Computed values

Crystal & System & Functional & Remark & Core-level Ti 2p3/2 binding-energy shift (relative to the substrate's own line) [eV] & Initial-state part of the Ti 2p3/2 shift (relative to the substrate's own line) [eV] & Final-state (screening) part of the Ti 2p3/2 shift (relative to the substrate's own line) [eV] \\
\hline
TiN(111) with a mixed O/OH termination (O:OH = 2:1) filling all sites of the next N layer & surface Ti atom (bonded to 3 O, and to O and N of the adsorbate; 0.8 Å above the adsorbate-free surface's top heavy atom) beside intact adsorbed NO, coverage = 1.08/nm2 & r2SCAN ΔSCF on r2SCAN+rVV10 geometries & its lab check passed, but had no case like this; an idealized termination; a bond of the surface opens & 1.34 & 0.61 & 0.73 \\